Computed values

1. Si, point defect Ir_{i}, charge 0, spin 1/2, about Cs symmetry, nucleus: Si with 4 Si at 2.36 to 2.37 Å, 5.95 Å from the atom with the most spin, mean of 2 alike: hybrid DFT (HSE06) (remark: the isotropic part lacks core polarization) isotropic HFCC of ²⁹Si -10.6 MHz, b(²⁹Si) (A∥ = a + 2b) -1.99 MHz
2. 3C-SiC (space group #216), Vac_{Si}-H_{i}, 3C polytype, charge 0, spin 3/2, about C3v symmetry, nucleus: Si with 4 C at 1.85 to 1.89 Å, 1.85 Å from the atom with the most spin, mean of 6 alike: hybrid DFT (HSE06) (remark: a state with opposed spins is lower; not HSE06's ground state; the isotropic part lacks core polarization) isotropic HFCC of ²⁹Si 10.9 MHz, b(²⁹Si) (A∥ = a + 2b) 0.19 MHz